TiO2/SiO2 superlattice (rutile phase, (001) stacking), 3 and 3 cation planes in turn, stress-free, space group Amm2, the ideal rutile cell's axes a ≤ b, single domain at 0 K and fixed strain
functional: LDA
remark: the same calculation in r2SCAN+rVV10 missed its lab check; the cell is polar, so this may be a frozen ferroelectric's response; undoped rutile TiO2 comes out much too soft
smallest principal static dielectric constant εs,min: 21.9
second-largest eigenvalue of the total (electronic + ionic) dielectric tensor: 24.5
maximum principal static relative permittivity: 47.5